DFT-r2SCAN run on LaPdSi (P63/mmc), (11-20) surface, 4.2 Å film finished: surface energy per unit area = 1.33 J/m²
DFT-r2SCAN run on V₃CrPt₁₂ (Im3̄m) finished: net spin moment = 0.45 μB/atom
HISS+SOC run on Y2VIr3 (R-3m), neutral Y-on-V antisite, 24-atom cell finished: electronic density of states near the Fermi level (within about 0.4 eV) = 0.408 states/eV per atom
DFT-r2SCAN run on CoIrCu₄In₆ (C2/m) finished: formation energy per atom = 0.07 eV atom⁻¹
DFT-HSE06 run on Bi2Te3-type In₂Te₃, ruthenium at the indium position, 1 in every 14 substituted finished: electronic density of states near the Fermi level (within about 0.4 eV) = 0.245 states/eV per atom
DFT-PBEsol run on K₂CdO₂(010) surface (Pbcn), 9.2 Å thick finished: computed Eg = 1.18 eV
DFT-HSE06 run on In₄AlN₂As₃(112̄0) surface (R3m), 5.9 Å thick finished: computed minimum direct band gap = 1.318 eV
MACE-MPA-0+D3(BJ) (machine-learned potential) run on LaHBr₂ (P6₃/mmc), two-dimensional crystal, 2-layer slab finished: cleavage energy = 0.18 J/m²
SevenNet-l3i5 (machine-learned potential) run on MgSn4Se5 (C2/m) finished: Hill shear modulus = 21.73 GPa, Young's modulus (Voigt–Reuss–Hill average) = 56.43 GPa, frequency of the highest optical mode at Γ in the computed cell = 188.2 1/cm, Poisson's ratio νH in the Hill approximation = 0.298, aggregate compressional wave velocity VP = 3.685 km s⁻¹, polycrystalline shear wave velocity = 1.976 km s⁻¹
DFT-HSE06 run on Sc₂AuGa₃(112̄0) surface (P3m1), 10.8 Å thick finished: electronic density of states near the Fermi level (within about 0.2 eV) = 0.372 states/eV per atom
r2SCAN-L run on Hf₃ZrC₂S₂ (P3m1), neutral hafnium-site vacancy (site 2 of 3), 32-atom supercell finished: electronic density of states near the Fermi level (within about 0.4 eV) = 0.234 states/eV per atom
DFT-r2SCAN run on ZrTa3Ga2 (Fmm2), (110) surface, 4.5 Å film finished: E_vac − EF = 4.01 eV